Calculated properties

formula & symmetry & method & volume [Å³/atom] \\
\hline
AlAsInP & Pmmn, #59 & PET-OMAD-S (machine-learned potential) & 19.2 \\